Crystal; Space group; Method; Result
Mn2Zr5N8; I4/mmm; r2SCAN; "theoretical density 6.17 g/cm³; E_coh 6.31 eV/atom; electronic density of states at the Fermi level N(EF) 0.177 per eV per atom"
Mn2FeO4; I41/amd; r²SCAN+U; "theoretical density 4.96 g/cm³; electronic density of states at the Fermi level N(EF) 0.52 per eV per atom"
Ni2PdP; Cmcm; r2SCAN; "theoretical density 8.94 g/cm³; energy relative to the most stable decomposition products -25 meV atom⁻¹; E_coh 4.68 eV/atom; electronic density of states at the Fermi level N(EF) 0.41 per eV per atom"
CuCrS2; R-3m; r2SCAN; "theoretical density 4.04 g/cm³; energy relative to the most stable decomposition products 46 meV atom⁻¹; E_coh 4.06 eV/atom"
NaPd2H2; R-3m; r2SCAN; "theoretical density 6.73 g/cm³; energy relative to the most stable decomposition products 85 meV atom⁻¹; E_coh 2.94 eV/atom; electronic density of states at the Fermi level N(EF) 0.22 per eV per atom"
CeIrIn5; P4/mmm; r2SCAN; "theoretical density 9.09 g/cm³; energy relative to the most stable decomposition products -48 meV atom⁻¹; E_coh 3.82 eV/atom; electronic density of states at the Fermi level N(EF) 0.50 per eV per atom"
Gd2CO; I41/amd; r2SCAN; "theoretical density 8.93 g/cm³; E_coh 6.44 eV/atom; electronic density of states at the Fermi level N(EF) 0.076 per eV per atom"
Rb2GeF6; P-3m1; r²SCAN+rVV10; "theoretical density 4.38 g/cm³; energy relative to the most stable decomposition products -69 meV atom⁻¹; E_coh 4.28 eV/atom"